First-principles data

Compound, Space group, System, Method, Remark, Result
(100)-oriented CuFeSb surface, P4/nmm, 9.6 Å slab, DFT (PBEsol), -, average DOS within approximately ±0.2 eV of the Fermi level 0.673 states/eV per atom; spin polarization ratio near the Fermi energy -26.61 %; largest local magnetic moment (spin contribution) 2.467 μB
(110)-oriented Hf₂MoRu surface, P4/mmm, 9.1 Å slab, r2SCAN meta-GGA, -, average DOS within approximately ±0.2 eV of the Fermi level 1.123 states/eV per atom
Hf₃TaSe₈, P2/m, "two-dimensional crystal, 1-layer", HSE06+D3(BJ), -, average DOS within approximately ±0.2 eV of the Fermi level 0.242 states/eV per atom
(110)-oriented Mg₂NbPd₃ surface, P4/mmm, 4.1 Å slab, SG4, -, average DOS within approximately ±0.2 eV of the Fermi level 0.808 states/eV per atom
Sr₂CaAg₆, -, "thin (101̄0)-oriented layer, approximately 7 Å in thickness, {11-20}-oriented with respect to the parent hexagonal axes", DFT-LDA, "doubtful: the k-mesh, or the interpolation on it, may be too coarse", average DOS within approximately ±0.2 eV of the Fermi level 0.337 states/eV per atom
Ti₂NbRu₃, -, "thin (110)-oriented layer, film thickness ~9 Å, {110}-oriented with respect to the parent cubic axes, Al in place of the outermost Ru", r2SCAN meta-GGA, -, average DOS within approximately ±0.2 eV of the Fermi level 0.523 states/eV per atom
CeNi₂As₂, P4/nmm, -, optPBE-vdW, -, average DOS within approximately ±0.2 eV of the Fermi level 1.503 states/eV per atom
(112̄0)-oriented LaFe₂Si surface, R3m, 7.8 Å slab, mBEEF, -, average DOS within approximately ±0.2 eV of the Fermi level 0.757 states/eV per atom; spin polarization ratio near the Fermi energy -22.33 %; largest local magnetic moment (spin contribution) 2.455 μB
(110)-oriented W₈Ru surface, I4/mmm, 13.3 Å slab, r²SCAN+SOC, -, average DOS within approximately ±0.2 eV of the Fermi level 0.821 states/eV per atom
(110)-oriented CoNi₃ surface, P4/mmm, 6.9 Å slab, vdW-DF2, -, average DOS within approximately ±0.2 eV of the Fermi level 1.400 states/eV per atom; spin polarization ratio near the Fermi energy -75.36 %; largest local magnetic moment (spin contribution) 1.870 μB
Rh3Pt7, C2/m, "(100) surface, 20.6 Å film", r²SCAN+SOC, -, average DOS within approximately ±0.2 eV of the Fermi level 1.640 states/eV per atom
(110)-oriented Sc₄FeZn₃ surface, P4/mmm, 6.8 Å slab, HSE06 hybrid DFT, -, average DOS within approximately ±0.2 eV of the Fermi level 0.512 states/eV per atom; spin polarization ratio near the Fermi energy 4.96 %; largest local magnetic moment (spin contribution) 2.720 μB
TaPd₂, -, "thin (001)-oriented layer, ~12 Å thick", DFT (PBEsol), doubtful, average DOS within approximately ±0.2 eV of the Fermi level 0.736 states/eV per atom
CaCu2Si, P63/mmc, "(10-10) surface, 3.5 Å film", r2SCAN meta-GGA, doubtful, average DOS within approximately ±0.2 eV of the Fermi level 0.350 states/eV per atom
(110)-oriented V₅MnRu₄ surface, P4/mmm, 8.3 Å slab, r2SCAN meta-GGA, -, average DOS within approximately ±0.2 eV of the Fermi level 0.859 states/eV per atom
(100)-oriented SrZnIn₂Sn surface, I4mm, 9.5 Å slab, optB88-vdW, -, average DOS within approximately ±0.2 eV of the Fermi level 0.486 states/eV per atom
Ni₂AuIn₄, -, "thin (101̄1)-oriented layer, slab thickness of about 7 Å, indexed in the ordered cell, In atoms nearest the surface replaced with Sn", DFT (PBEsol), doubtful, average DOS within approximately ±0.2 eV of the Fermi level 0.572 states/eV per atom
(100)-oriented Sr₂Pd₂Al surface, Fdd2, 7.7 Å slab, r²SCAN+rVV10, -, average DOS within approximately ±0.2 eV of the Fermi level 0.683 states/eV per atom
YbGa₂Al₂, I4/mmm, -, DFT (PBEsol), -, average DOS within approximately ±0.2 eV of the Fermi level 0.465 states/eV per atom
Sc₄Pt₂AuAg, R3̄m, -, r²SCAN+SOC, -, average DOS within approximately ±0.2 eV of the Fermi level 0.586 states/eV per atom
(112̄0)-oriented BaZnAl₂ surface, R3̄m, 4.3 Å slab, HSE06 hybrid DFT, -, average DOS within approximately ±0.2 eV of the Fermi level 0.359 states/eV per atom
Fe2Pd5, C2/c, "(001) surface, 7.0 Å film", r2SCAN meta-GGA, -, average DOS within approximately ±0.2 eV of the Fermi level 0.733 states/eV per atom; spin polarization ratio near the Fermi energy -57.34 %; largest local magnetic moment (spin contribution) 3.459 μB
(101̄0)-oriented CaCuSn surface, P6̄2m, 19.1 Å slab, HSE06 hybrid DFT, -, average DOS within approximately ±0.2 eV of the Fermi level 0.383 states/eV per atom
SrPdAl3, I4mm, "(100) surface, 13.0 Å film", optB88-vdW, doubtful, average DOS within approximately ±0.2 eV of the Fermi level 0.511 states/eV per atom